According to PET-OMat-S (machine-learned potential), the (100) surface of LaPd2Ge2 (No. 139) (6.5 Å thick film) has a surface energy of 1.02 J m-2.